Crystal	Space group	Case	Functional	Remark	Result
Mo₂RhCo	P4/mmm	-	GGA-PBEsol	-	DOS near E_F (about ±0.4 eV) 0.725 states/eV per atom
WRu12	Im-3	(001) surface, 3.6 Å film	HSE	-	DOS near E_F (about ±0.2 eV) 0.653 states/eV per atom
Pt₃Ni₅Ge₃Si₅	Cm	-	HSE12	-	DOS near E_F (about ±0.4 eV) 0.222 states/eV per atom
TiNb₂WAl₁₂	Cmm2	neutral Nb vacancy (V_Nb) (site 2 of 2), 48-atom cell, from the pure elements	LDA	doubtful: it includes the strain energy of another functional's geometry	ΔE_f 2.57 eV
La₃Pd₂Au₃	Cmcm	-	GGA-PBEsol	-	bulk modulus K 86 GPa
CuSnSb	P3m1	neutral Sb vacancy (V_Sb), 27-atom cell	optB88-vdW	-	DOS near E_F (about ±0.4 eV) 0.411 states/eV per atom
AlSiO₃	-	(101̄0) thin film, about 8 Å thick (on the ordered crystal's own axes), with Se for the outermost O	N12-SX	-	theoretical E_g (direct) 3.695 eV
Mo₇Ag	C2/m	neutral antisite Mo on the Ag sublattice (Mo_Ag), 32-atom cell	WC	-	DOS near E_F (about ±0.4 eV) 0.707 states/eV per atom
Cs₂NaVO₄ (010)	P2₁/m	12.3 Å film	r2SCAN+D3(BJ)	-	electron affinity χ 1.21 eV
ZrTi₂O₆	C2	neutral O vacancy (V_O) (site 2 of 3), 36-atom cell	DD-r2SCANH	-	theoretical occupied-unoccupied gap 3.838 eV
Ba₂TaS₂Se₂ (100)	I4/mmm	11.9 Å film	HSE	-	DOS near E_F (about ±0.2 eV) 0.291 states/eV per atom
TeSe₃O	P1	I-for-Se substitution (I_Se) (site 4 of 6), 1 in 18	GGA-PBEsol	doubtful: it relaxed to a cell whose proportions differ from the given one's by over 8%	cell spin magnetic moment 0.673 Bohr magnetons; maximum local spin moment 0.150 Bohr magnetons
Ta₅Ru₃	P4/mmm	-	GGA-PBEsol	doubtful: the cell is unstable against strain in DFT	C11 250.7 GPa; C12 304.0 GPa; C13 221.1 GPa; C33 323.8 GPa; C44 97.19 GPa
bismuth cobaltite	Pnma	-	LDA	doubtful: it includes the strain energy of another functional's geometry	ΔH_f -1.44 eV per atom
CaCuIn₂ (010)	Cmcm	16.0 Å film	r²SCAN	-	surface energy 0.67 J/m2
MnFe6Ga	P-6m2	-	rev-vdW-DF2	doubtful: it includes the strain energy of another functional's geometry	ΔH_f -0.03 eV per atom
NiCu5	P-3m1	(10-10) surface, 4.3 Å film	HISS	-	total magnetic moment per atom 0.17 Bohr magnetons per atom
TiNb₃CN₃ (112̄0)	R3m	7.7 Å film	r²SCAN	-	DOS near E_F (about ±0.2 eV) 0.381 states/eV per atom
V₃GaC	Cmcm	Si-for-C substitution (Si_C), 1 in 6	HSE	-	DOS near E_F (about ±0.4 eV) 0.401 states/eV per atom
Ca2GaGeAs	P21/m	-	HSE	-	theoretical E_gap 0.28 eV
LiCaBi (100)	Pnma	11.5 Å film	r2SCAN+D3(BJ)-ATM	-	theoretical E_gap 0.76 eV
Li₂CdGe	Fm3̄m	-	AM05	-	DOS near E_F (about ±0.4 eV) 0.267 states/eV per atom
Ba₂Au₃Zn₄Ge	P4̄m2	Ag-for-Au substitution (Ag_Au) (5-fold site), 6.67% Ag	GGA-PBEsol	-	DOS near E_F (about ±0.4 eV) 0.490 states/eV per atom
PdCuAsO (100)	P4/nmm	7.8 Å film	r²SCAN	-	workfunction 5.13 eV